Simulation summary

| crystal | space group | theory | result |
|---|---|---|---|
| AuAlTe$_{2}$ (gold aluminum telluride) | Ibam | r2SCAN+rVV10 | bulk modulus 24 GPa |
| ScCo$_{6}$Ga$_{5}$ intermetallic | Cmmm | r2SCAN | largest spin moment within a sphere 0.82 μB |
| Sc$_{3}$MgRh$_{2}$ intermetallic | P4/mmm | r2SCAN | permittivity at 633 nm (ε1) -4.0; permittivity at 633 nm (ε2) 13 |
| Cu$_{10}$Mn$_{2}$Fe$_{3}$Sn$_{5}$S$_{20}$ | I222 | r2SCAN | electron density of states mass 2.3 m_e; effective density of conduction states at 300 K 8.7e+19 per cm³; distance to the next conduction band of its spin 0.00 eV; hole mass 5.2 m_e; hole density of states mass 5.0 m_e; effective density of valence states at 300 K 2.8e+20 per cm³ |
| TaVSe3 | C2/m | r2SCAN+rVV10 | nearest neighbours (V–Se) 2.45 Å; nearest neighbours (Ta–Se) 2.54 Å |
| Mn$_{2}$Cm$_{2}$O$_{7}$ | Fd$\bar{3}$m | r2SCAN+U | sizes of spin moments (with spin-orbit coupling, Mn) 2.92 μB; sizes of spin moments (with spin-orbit coupling, Cm) 5.97 μB; net spin moment (with spin-orbit coupling) 19.65 μB per formula unit |
| Cs$_{2}$CaP$_{4}$O$_{12}$ | I$\bar{4}$ | HSE06 | calculated band gap 7.48 eV |
| Lu$_{2}$RuRh intermetallic | Fm$\bar{3}$m | r2SCAN | mean Bader basin volume (Lu) 13.7 Å³; mean Bader basin volume (Ru) 23.0 Å³; mean Bader basin volume (Rh) 22.8 Å³ |
| NdAuO$_{3}$ (neodymium gold oxide) | Pbcm | r2SCAN | nearest neighbours (Au–O) 1.98 Å; nearest neighbours (Nd–O) 2.39 Å |
| Mg$_{2}$Pd$_{2}$Ga intermetallic | Immm | r2SCAN | nearest neighbours (Pd–Ga) 2.48 Å; nearest neighbours (Mg–Pd) 2.76 Å |
| BaRhPdBi2 | P21/m | r2SCAN+rVV10 | states at the Fermi level per eV per atom of its element (Ba 5d) 0.49; states at the Fermi level per eV per atom of its element (Rh 4d) 0.74; states at the Fermi level per eV per atom of its element (Pd 4d) 0.36; states at the Fermi level per eV per atom of its element (Bi 6s) 0.056; states at the Fermi level per eV per atom of its element (Bi 6p) 0.57 |
| Ti$_{2}$CuAl$_{3}$ intermetallic | R$\bar{3}$m | r2SCAN | magnetic moment 0.30 μB/atom |